| Crystal | Space group | Case | Functional | Remark | Result |
|---|---|---|---|---|---|
| Mo(110) (clean surface) | - | reaction MeSH → SMe* + H* (by S-H scission; MeSH = methanethiol), 1.12 nm² cell | RPBE//r2SCAN+rVV10 | r2SCAN+rVV10 missed its lab check on barriers | E$_{TS}$ − E$_{IS}$, with the adsorbed state as initial state (IS) 0.19 eV; saddle-point energy relative to the isolated reactants -0.68 eV |
| gas-phase reaction Fe(iPr-fmd)2 → Fe(iPr-fmd) + iPr-fmd | - | iPr-fmd: N,N'-diisopropylformamidinato | r2SCAN-D4//PBE0-D3(BJ) | not checked against measurements; a ground state's spin is unsure | BDE_298 413.2 kJ/mol |
| amorphous SiO$_2$ surface at a coverage of 4.1 Si-CH$_3$ groups per nm² | - | C atom (in a molecule with no bond to the surface; bonded to H and 2 C; one of 5 alike) of intact adsorbed PhSH, coverage 0.69 per nm² | r2SCAN+rVV10 | one small patch, and a learned potential made the glass | carbon–hydrogen bond length 1.08 Å; length of the shortest carbon–carbon bond 1.39 Å; length of the longest carbon–carbon bond 1.40 Å; height z (z = 0 at the top heavy atom of the adsorbate-free surface) -1.4 Å |
| HCOOH* on CO-precovered Rh(111), 9.9 CO nm⁻² | - | 1.01 nm² cell | rev-vdW-DF2 | - | Bader charge on the adsorbate (net) 0.10 e; Δφ on adsorption -0.53 eV; wavenumber of the stiffest harmonic adsorbate mode 3368 cm-1 |
| amorphous Si2N2O with 1.7 NH2, 3.4 OH and 3.4 NH per nm² | - | reaction PH2(tBu) → C4H10P* + H* (by P-H scission, with the H going to the surface's N or O, opening one of the surface's Si-N bonds; PH2(tBu) = (tert-butyl)phosphine), 1.18 nm² cell | r2SCAN+rVV10 | not checked against measurements; its edge-sharing tetrahedra may be unusually reactive; one patch of a glass that a learned potential made; the slab has a lower form | reaction energy from the separated reactants to the adsorbed products, with the surface annealed -0.50 eV |
| Ag (elemental silver) | Fm$\bar{3}$m | freestanding 3.08-nm-thick (100)-oriented thin film, 15 atomic layers, 300 K, current along [001] | DFT-r2SCAN | not checked against measurements | ballistic conductance per width G/W at -0.2 eV relative to the Fermi level 32.1 G₀/nm; ballistic conductance per width G/W at -0.1 eV relative to the Fermi level 32.4 G₀/nm; ballistic conductance per width G/W at +0.1 eV relative to the Fermi level 32.0 G₀/nm; ballistic conductance per width G/W at +0.2 eV relative to the Fermi level 32.5 G₀/nm |
| gas-phase dissociative electron attachment e⁻ + ZnH(OEt) → Zn(OEt) + H⁻ | - | - | r2SCAN-D4//ωB97X-D3(BJ) | not checked against measurements | thermochemical threshold at 0 K 2.69 eV |
| bare Pt(111) slab | - | surface Pt atom (bonded to 9 Pt, and to Ru of the adsorbate; 0.1 Å above the adsorbate-free surface's top heavy atom) beside the adsorbed product of the step RuO4 → RuO3* + O*, coverage 0.94 per nm² | r2SCAN+rVV10 | the program warned about the relaxation's electronic state; the product may have lower forms | length of the shortest platinum–platinum bond 2.70 Å; length of the longest platinum–platinum bond 2.96 Å; surface–adsorbate Pt–Ru bond length 2.54 Å |